MgAu2Sn in Fm-3m was studied in GGA-PBEsol, where its volume equals 19 Å³/atom. PdBaO3 in C2/m, #12 was studied in r²SCAN, where its volume equals 15 Å³/atom.